## Sc$_{2}$HfSiO$_{7}$ in Cm, neutral missing oxygen atom (VO) (site 5 of 5), 44-atom host supercell, chemical potentials taken from the elemental phases
r2SCAN meta-GGA results
defect formation enthalpy ΔH$_{f}$: 6.77 eV